| compound | system | method | remark | result |
|---|---|---|---|---|
| free pair of neutral carbon and hafnium atoms | interaction energy as a fraction of the bare internuclear repulsion, lowest state identified | scalar-relativistic r2SCAN | not checked against measurements | screening function at an interatomic distance of 0.5 Å 0.0527; screening function at an interatomic distance of 0.6 Å 0.0352; screening function at an interatomic distance of 0.7 Å 0.0235 |
| free pair of neutral silicon and iodine atoms | interaction energy as a fraction of the bare internuclear repulsion, lowest state identified | scalar-relativistic r2SCAN | not checked against measurements | screening function at an interatomic distance of 0.6 Å 0.0463; screening function at an interatomic distance of 0.7 Å 0.0330; screening function at an interatomic distance of 0.8 Å 0.0233; screening function at an interatomic distance of 0.9 Å 0.0168; screening function at an interatomic distance of 1 Å 0.0125; screening function at an interatomic distance of 1.1 Å 0.00939 |
| an isolated pair of neutral Na and Zr atoms | lowest electronic state found, the interaction energy over the bare nuclei's repulsion | scalar-relativistic r2SCAN | not checked against measurements | screening function at an interatomic distance of 0.5 Å 0.0719; screening function at an interatomic distance of 0.6 Å 0.0485; screening function at an interatomic distance of 0.7 Å 0.0329 |
| an isolated pair of neutral Sn atoms | lowest electronic state found, the interaction energy over the bare nuclei's repulsion | scalar-relativistic r2SCAN | not checked against measurements | screening function at an interatomic distance of 0.35 Å 0.0903; screening function at an interatomic distance of 0.4 Å 0.0718; screening function at an interatomic distance of 0.45 Å 0.0587; screening function at an interatomic distance of 0.5 Å 0.0486; screening function at an interatomic distance of 0.6 Å 0.0331; screening function at an interatomic distance of 0.7 Å 0.0224 |
| an isolated pair of neutral Zr and Cd atoms | lowest electronic state found, the interaction energy over the bare nuclei's repulsion | scalar-relativistic r2SCAN | not checked against measurements | screening function at an interatomic distance of 0.7 Å 0.0242; screening function at an interatomic distance of 0.8 Å 0.0164; screening function at an interatomic distance of 0.9 Å 0.0112; screening function at an interatomic distance of 1 Å 0.00777 |
| free pair of neutral aluminum and ruthenium atoms | interaction energy as a fraction of the bare internuclear repulsion, lowest state identified | scalar-relativistic r2SCAN | not checked against measurements | screening function at an interatomic distance of 1.8 Å -0.000120; screening function at an interatomic distance of 2 Å -0.000505 |
| free pair of neutral carbon and krypton atoms | interaction energy as a fraction of the bare internuclear repulsion, lowest state identified | scalar-relativistic r2SCAN | not checked against measurements | screening function at an interatomic distance of 0.9 Å 0.0208; screening function at an interatomic distance of 1 Å 0.0143; screening function at an interatomic distance of 1.1 Å 0.00978; screening function at an interatomic distance of 1.2 Å 0.00663; screening function at an interatomic distance of 1.3 Å 0.00448; screening function at an interatomic distance of 1.4 Å 0.00302 |
| free pair of neutral gallium and indium atoms | interaction energy as a fraction of the bare internuclear repulsion, lowest state identified | scalar-relativistic r2SCAN | not checked against measurements | screening function at an interatomic distance of 0.7 Å 0.0226; screening function at an interatomic distance of 0.8 Å 0.0160; screening function at an interatomic distance of 0.9 Å 0.0114; screening function at an interatomic distance of 1 Å 0.00787; screening function at an interatomic distance of 1.1 Å 0.00538; screening function at an interatomic distance of 1.2 Å 0.00369 |
| isolated neutral In–In diatomic system | interaction energy as a fraction of the bare internuclear repulsion, lowest state identified | scalar-relativistic r2SCAN | not checked against measurements | screening function at an interatomic distance of 1.4 Å 0.00197; screening function at an interatomic distance of 1.5 Å 0.00137; screening function at an interatomic distance of 1.6 Å 0.000943; screening function at an interatomic distance of 1.8 Å 0.000428; screening function at an interatomic distance of 2 Å 0.000160; screening function at an interatomic distance of 2.2 Å 1.76e-05 |
| free pair of neutral argon and technetium atoms | interaction energy as a fraction of the bare internuclear repulsion, lowest state identified | scalar-relativistic r2SCAN | not checked against measurements; r2SCAN's free Tc atom has a configuration that isn't the lowest in CCSD(T) | screening function at an interatomic distance of 1.5 Å 0.00211; screening function at an interatomic distance of 1.6 Å 0.00153; screening function at an interatomic distance of 1.8 Å 0.000825; screening function at an interatomic distance of 2 Å 0.000475; screening function at an interatomic distance of 2.2 Å 0.000249; screening function at an interatomic distance of 2.4 Å 0.000132 |
| free pair of neutral sodium and titanium atoms | interaction energy as a fraction of the bare internuclear repulsion, lowest state identified | scalar-relativistic r2SCAN | not checked against measurements; r2SCAN's free Ti atom has a configuration that isn't the lowest in CCSD(T) | screening function at an interatomic distance of 2.2 Å 0.000209; screening function at an interatomic distance of 2.4 Å -9.14e-05; screening function at an interatomic distance of 2.6 Å -0.000302 |
| free pair of neutral boron and silicon atoms | interaction energy as a fraction of the bare internuclear repulsion, lowest state identified | scalar-relativistic r2SCAN | not checked against measurements | screening function at an interatomic distance of 0.3 Å 0.236; screening function at an interatomic distance of 0.35 Å 0.195; screening function at an interatomic distance of 0.4 Å 0.160; screening function at an interatomic distance of 0.45 Å 0.131; screening function at an interatomic distance of 0.5 Å 0.108; screening function at an interatomic distance of 0.6 Å 0.0751 |
| free pair of neutral lithium and niobium atoms | interaction energy as a fraction of the bare internuclear repulsion, lowest state identified | scalar-relativistic r2SCAN | not checked against measurements | screening function at an interatomic distance of 1.4 Å 0.00471; screening function at an interatomic distance of 1.5 Å 0.00332; screening function at an interatomic distance of 1.6 Å 0.00222; screening function at an interatomic distance of 1.8 Å 0.000711; screening function at an interatomic distance of 2 Å -0.000237; screening function at an interatomic distance of 2.2 Å -0.000819 |
| free pair of neutral carbon and antimony atoms | interaction energy as a fraction of the bare internuclear repulsion, lowest state identified | scalar-relativistic r2SCAN | not checked against measurements | screening function at an interatomic distance of 1.1 Å 0.00859; screening function at an interatomic distance of 1.2 Å 0.00553; screening function at an interatomic distance of 1.3 Å 0.00319; screening function at an interatomic distance of 1.4 Å 0.00146; screening function at an interatomic distance of 1.5 Å 0.000239; screening function at an interatomic distance of 1.6 Å -0.000584 |
| free pair of neutral manganese and gold atoms | interaction energy as a fraction of the bare internuclear repulsion, lowest state identified | scalar-relativistic r2SCAN | not checked against measurements | screening function at an interatomic distance of 2.2 Å -0.000185 |
| free pair of neutral titanium and hafnium atoms | interaction energy as a fraction of the bare internuclear repulsion, lowest state identified | scalar-relativistic r2SCAN | not checked against measurements; r2SCAN's free Ti atom has a configuration that isn't the lowest in CCSD(T); lacks spin-orbit coupling, which matters here | screening function at an interatomic distance of 1 Å 0.00560; screening function at an interatomic distance of 1.1 Å 0.00380; screening function at an interatomic distance of 1.2 Å 0.00257; screening function at an interatomic distance of 1.3 Å 0.00167; screening function at an interatomic distance of 1.4 Å 0.00104; screening function at an interatomic distance of 1.5 Å 0.000604 |
| free pair of neutral carbon and bromine atoms | interaction energy as a fraction of the bare internuclear repulsion, lowest state identified | scalar-relativistic r2SCAN | not checked against measurements | screening function at an interatomic distance of 0.9 Å 0.0188; screening function at an interatomic distance of 1 Å 0.0122; screening function at an interatomic distance of 1.1 Å 0.00744; screening function at an interatomic distance of 1.2 Å 0.00404; screening function at an interatomic distance of 1.3 Å 0.00170; screening function at an interatomic distance of 1.4 Å 0.000118 |
| isolated neutral Tc–Tc diatomic system | interaction energy as a fraction of the bare internuclear repulsion, lowest state identified | scalar-relativistic r2SCAN | not checked against measurements | screening function at an interatomic distance of 0.7 Å 0.0235; screening function at an interatomic distance of 0.8 Å 0.0158; screening function at an interatomic distance of 0.9 Å 0.0103 |
| free pair of neutral krypton and xenon atoms | interaction energy as a fraction of the bare internuclear repulsion, lowest state identified | scalar-relativistic r2SCAN | this method missed its lab check on noble gases' repulsion below 80 eV | screening function at an interatomic distance of 2.2 Å 0.000544; screening function at an interatomic distance of 2.4 Å 0.000333; screening function at an interatomic distance of 2.6 Å 0.000198; screening function at an interatomic distance of 2.8 Å 0.000114; screening function at an interatomic distance of 3 Å 6.34e-05; screening function at an interatomic distance of 3.25 Å 2.84e-05 |
| free pair of neutral gallium and tungsten atoms | interaction energy as a fraction of the bare internuclear repulsion, lowest state identified | scalar-relativistic r2SCAN | not checked against measurements; lacks spin-orbit coupling, which matters here | screening function at an interatomic distance of 1.6 Å 0.000540; screening function at an interatomic distance of 1.8 Å 0.000210; screening function at an interatomic distance of 2 Å 2.14e-05; screening function at an interatomic distance of 2.2 Å -6.69e-05; screening function at an interatomic distance of 2.4 Å -0.000124 |
| free pair of neutral beryllium and technetium atoms | interaction energy as a fraction of the bare internuclear repulsion, lowest state identified | scalar-relativistic r2SCAN | not checked against measurements | screening function at an interatomic distance of 0.35 Å 0.145; screening function at an interatomic distance of 0.4 Å 0.117; screening function at an interatomic distance of 0.45 Å 0.0946; screening function at an interatomic distance of 0.5 Å 0.0775; screening function at an interatomic distance of 0.6 Å 0.0536 |
| free pair of neutral oxygen and strontium atoms | interaction energy as a fraction of the bare internuclear repulsion, lowest state identified | scalar-relativistic r2SCAN | not checked against measurements | screening function at an interatomic distance of 1.6 Å -0.00112 |
| free pair of neutral manganese and rhodium atoms | interaction energy as a fraction of the bare internuclear repulsion, lowest state identified | scalar-relativistic r2SCAN | not checked against measurements | screening function at an interatomic distance of 2 Å -0.000232 |
| an isolated pair of neutral Ar and W atoms | lowest electronic state found, the interaction energy over the bare nuclei's repulsion | scalar-relativistic r2SCAN | not checked against measurements; lacks spin-orbit coupling, which matters here | screening function at an interatomic distance of 1 Å 0.00743; screening function at an interatomic distance of 1.1 Å 0.00534; screening function at an interatomic distance of 1.2 Å 0.00388; screening function at an interatomic distance of 1.3 Å 0.00283; screening function at an interatomic distance of 1.4 Å 0.00204; screening function at an interatomic distance of 1.5 Å 0.00147 |